formula	space group	functional	result
AgCuSF6	P1, triclinic	r2SCAN+rVV10	density 4.41 g/cm³; energy above competing phases 26 meV/atom; cohesive energy 3.37 eV/atom
Ta7MnC8	Fm-3m	r2SCAN	formation energy -0.55 eV/atom